DFT results

According to HSE06-D3(BJ)//r2SCAN+rVV10, the reaction La-O-H* + ZnEt2 → La-O-ZnEt* + C2H6 (next cycle's ligand exchange; following O-H* + LaCp3 → O-La(C5H5)2* + CpH and then O-La(C5H5)2* + H2O → O-La(C5H5)(OH)* + CpH and then O-La(C5H5)(OH)* + H2O → O-La(OH)2* + CpH; the grafted La is bonded to two O and two OH of the surface) on α-cristobalite SiO2(101) surface with 4.9 single silanol groups/nm² (1.63 nm² cell) (remark: not checked against measurements; the starting surface has a lower form) has a final-state energy with the by-product desorbed, referenced to the isolated reactants of -2.24 eV, a relative energy of the adsorbed product state before desorption (separated reactants = 0) of -2.55 eV and a gaseous product desorption energy of 0.31 eV.
According to rev-vdW-DF2, the surface reaction ZrI4* + AlH3* → AlH3I* + ZrI3* on an Al-terminated (110) slab of D0_23 ZrAl3 (remark: this method puts whole depositions too far uphill) has a ΔE_rxn (species adsorbed separately) of 0.41 eV.
According to r2SCAN+rVV10//rev-vdW-DF2, the reaction C2H6* → 2 CH3* on Mo/Si-terminated tetragonal MoSi2(110) (remark: not checked against measurements) has a ΔE_rxn (species adsorbed separately) of 0.49 eV.
According to RPBE//rev-vdW-DF2, the reaction Al(N(CH3)2)(Cp)* → Al(N(CH3)2)* + (Cp)* on Al/Cu-terminated θ-CuAl2(101) (remark: this method puts whole depositions too far uphill) has a ΔE_rxn (species adsorbed separately) of 0.30 eV.
At the r2SCAN+rVV10//rev-vdW-DF2 level, the reaction Al(C2H5)(Cp)* → Al(Cp)* + C2H5* on Al/Cu-terminated η2-CuAl(001) (axes b < c < a) (remark: this method puts whole depositions too far uphill) shows a ΔE_rxn (species adsorbed separately) of -0.02 eV.
At the rev-vdW-DF2 level, *SiHCl3 → *SiCl3 + *H over Cu(111) (remark: not checked against measurements) shows a ΔE_rxn (species adsorbed separately) of -0.54 eV.
According to rev-vdW-DF2, the reaction cyclo[C(CH2)CCHCHCH]* → cyclo[C(CH)CCHCHCH]* + H* on Si-terminated ZrSi2(021) (axes c < a < b) (remark: not checked against measurements) has a ΔE_rxn (species adsorbed separately) of -0.24 eV.
At the rev-vdW-DF2 level, *CH2C(O)O → *CHC(O)O + *H over Pt(111) (remark: not checked against measurements) shows a ΔE_rxn (species adsorbed separately) of -0.05 eV.
According to PBE0-D3(BJ) on r2SCAN+rVV10 geometries, the reaction Al-O + HBr → Al-Br + H-O of one molecule with one Al-O bond in amorphous Al3O3N (lowest found in a search over such bonds) (remark: the same calculation in r2SCAN+rVV10 missed its lab check on reaction energies; a learned potential made the glass; the search is unsure in glasses with a metal) has a net reaction energy E_rxn (reference: molecule in vacuum and empty glass matrix, negative values favorable) of 0.32 eV.
According to rev-vdW-DF2 on r2SCAN+rVV10 geometries, the reaction Ti-O + NH3 → Ti-NH2 + H-O of one molecule with one Ti-O bond in TiSi2O6 in the amorphous state (at one 1.82 Å bond picked for a low transition state, with the attacked Ti bonded to 6 O, and the leaving O to 1 Si and 1 Ti at an angle of 140° to the bond) (remark: the same calculation in r2SCAN+rVV10 missed its lab check on reaction energies; a learned potential made the glass; other bonds change too; the search is unsure in glasses with a metal; the attacked bond doesn't fully break) has a net reaction energy E_rxn (reference: molecule in vacuum and empty glass matrix, negative values favorable) of -0.32 eV.
According to r2SCAN+rVV10, the etch step (*Si)(*SiH)SiI2 + I2(g) → (*Si)SiI3 + *SiHI (I2 breaking the Si-Si chain bond; once the site has reacted with 1 HI) on Si(110) with a single hydrogen atom chemisorbed on each first-layer silicon atom (1.25 nm² cell) (remark: not checked against measurements; other bonds change too) has an energy of reaction (infinitely separated reactants to product) of -2.76 eV.
According to optB88-vdW//rev-vdW-DF2, the reaction HfNCl* → HfCl* + N* on Hf/N-terminated HfN(100) (remark: this method puts whole depositions too far uphill) has a ΔE_rxn (species adsorbed separately) of 2.82 eV.